According to PBE, the (010) Ta₂NbCN₂ surface in Amm2 (13.8 Å film) has a near-Fermi-level density of states (DOS, window half-width ≈ 0.2 eV) of 0.400 states/eV per atom.
According to HSE06, Co_Li in LiNbO₃ in C2/m (1 in 6) has a calculated HOMO-LUMO energy gap ΔE_HL of 1.308 eV, a cell spin magnetic moment of 2 μ_B and a highest spin moment of any atom of 2.216 μ_B.